Calculated properties

C14H9Cl3N2 (space group P-1, triclinic) by r²SCAN+rVV10 → mean C Bader volume 9.8 Å^3, mean H Bader volume 6.3 Å^3, mean N Bader volume 12.9 Å^3, mean Cl Bader volume 29.6 Å^3